Computed values

When the reaction Se-Se + HCl → Se-Cl + H-Se of one molecule with one Se-Se bond in non-crystalline As₂Se₃ (representative 2.35 Å Se–Se bond, attacked Se with 1 Se + 1 As neighbours, leaving Se with 1 Se + 1 As at 103° to the bond) is calculated with rev-vdW-DF2 on r2SCAN+rVV10 geometries (remark: not checked against measurements; a learned potential made the glass), the relative energy ΔE of the reactant complex (free gas + empty glass = 0) is -0.22 eV.

We ran r2SCAN on r2SCAN+rVV10 geometries on the reaction Si-C + CH3OH → Si-OCH3 + H-C of one molecule with one Si-C bond in amorphous SiBCN with 8% H (modelled as Si28B24N54C8H10) (at one 1.93 Å bond picked for a low transition state, with the attacked Si bonded to 3 N and 1 C, and the leaving C to 2 B and 2 Si at angles of 95°, 112° and 129° to the bond) (remark: not checked against measurements; the glass is a bond-switching model; this glass's gap and easiest reactions may be those of defects) and found that its relative energy ΔE of the reactant complex (free gas + empty glass = 0) is 0.07 eV.

We ran r2SCAN on r2SCAN+rVV10 geometries on the reaction Si-Si + H2S → Si-SH + H-Si of one molecule with one Si-Si bond in hydrogenated amorphous silicon carbide (a-SiC:H, 42 at.% H, Si₄₀C₄₄H₆₀ cell) (at one 2.39 Å bond picked for a low product, with the attacked Si bonded to 2 C and 2 Si, and the leaving Si to 1 H, 2 C and 1 Si at angles of 98°, 116° and 116° to the bond) (remark: not checked against measurements; the glass is a bond-switching model) and found that its relative energy ΔE of the reactant complex (free gas + empty glass = 0) is 0.65 eV.

When the reaction Si-O + CH3OH → Si-OCH3 + H-O of one molecule with one Si-O bond in Si₄₀O₄₀N₁₈C₁₀H₁₄ model of amorphous SiOCN with 11 at.% hydrogen (a single typical 1.6 Å bond between the attacked Si (bound to 3 O, 1 C) and the leaving O (bound to 2 Si, bond angle 120°)) is calculated with rev-vdW-DF2 on r2SCAN+rVV10 geometries (remark: not checked against measurements; the glass is a bond-switching model), the relative energy ΔE of the reactant complex (free gas + empty glass = 0) is -0.80 eV.